boron at the Σ17 (530) symmetric grain boundary with tilt axis [001] in body-centred cubic molybdenum, interstitial, 3.46 solute atoms per nm² by r2SCAN meta-GGA (remark: the solute changed the boundary's structure) => min. B-Mo interatomic distance, d_min 2.27 Å, Bader charge of the B solute -1.03 e, normal expansion relative to the clean grain boundary 0.13 Å
interstitial B at the (112)[1-10] symmetric tilt grain boundary in C11b MoSi2, 2.44 solute atoms per nm² by r2SCAN meta-GGA => min. B-Mo interatomic distance, d_min 2.19 Å, min. B-Si interatomic distance, d_min 2.26 Å, normal expansion relative to the clean grain boundary 0.07 Å